Computed values

Po₃TeCl₄ (Cm) | r2SCAN+D3(BJ) | Γ-point frequency of the computational cell's topmost phonon branch: 263.4 cm^-1 | mixing energy relative to PoCl and TeCl in the C2/m structure: -4.112 meV/atom
Cs₂NaInI₄ (P2/m), (001) in-plane biaxial strain of +2% | GGA-PBEsol | mean atomic volume: 46 Å^3/atom
CdHgTe₂ (Pmn2₁), at 1 GPa | HSE | calculated smallest direct gap: 0.719 eV
HfZrCS (P-6m2) | vdW-DF-C09 | average DOS within approximately ±0.2 eV of the Fermi level: 0.194 states/eV per atom
CdIn₂SnO₆ (R3), -1.5% uniaxial strain parallel to [11̄00] | r²SCAN | average strain perpendicular to the loading direction: 0.557 %
Sc₃Os₂Au (P4/mmm) | HSE | mean atomic volume: 17 Å^3/atom
PdPt₂Bi₂ (R3̄m) | r²SCAN | lowest ω_opt(Γ) (< 0 if imaginary): 75.42 cm^-1
InMoO₄F (C2/m), at 3 GPa | GGA-PBEsol | lowest ω_opt(Γ) (< 0 if imaginary): 16.29 cm^-1 | one-third of the trace of the high-frequency dielectric tensor: 3.444 | direction-averaged n(0): 1.856
VZr₃Ti₂N₆ (P3̄m1) | GGA-PBEsol | E_form: -1.7 eV/atom
AgNCO (P21/m), -4.5% uniaxial strain along [100] | PET-MAD-S 1.6+D3(BJ) (machine-learned potential) | E_strain: 2.888 meV/atom | stress along the uniaxial loading direction (positive for tension): -1.580 GPa
InGa₅Sb₆ (R3), (0001) in-plane biaxial strain of -1% | GGA-PBEsol | E_strain: 2.165 meV/atom | mean in-plane stress σ∥ (positive = tensile): -1.196 GPa
LaCuSnS₃ (P2₁/m), (001) in-plane biaxial strain of -2% | vdW-DF-cx | mean atomic volume: 22 Å^3/atom
CsIrTe₂ (R3̄m), +2.25% [0001] uniaxial strain, lateral dimensions fixed | GGA-PBEsol (remark: doubtful) | static dielectric constant ε0: 17
Cu2CdGeS2Se2 (Fmm2), -2.4% biaxial strain in the (001) plane | r²SCAN | lowest ω_opt(Γ) (< 0 if imaginary): 52.09 cm^-1
NiAu₂Zn (P4/mmm) | MACE-MPA-0 (machine-learned potential) | E_form: -0.1 eV/atom
akimotoite (MgSiO3) (R-3), +3% uniaxial strain along [0001] | SOGGA | E_strain: 7.540 meV/atom | stress along the uniaxial loading direction (positive for tension): 9.446 GPa